Calculated properties

F-43m InP(110) on P21/c As2Se3(010) / r2SCAN+rVV10 with HSE06 band edges / E_v(InP) - E_v(As2Se3): 0.251 eV / E_c(InP) - E_c(As2Se3): -0.332 eV
I4/mmm Sm2O2Te(103) on F-43m InP(110) / r2SCAN+rVV10 with HSE06 band edges (remark: 4f levels left out) / E_v(Sm2O2Te) - E_v(InP): -0.222 eV / E_c(Sm2O2Te) - E_c(InP): 0.422 eV